Nb16CuPt [Cmmm] by HSE (remark: doubtful: it includes the strain energy of another functional's geometry) -> energy of mixing from Nb8Pt and Nb8Cu in the Fmmm structure 2.094 meV/atom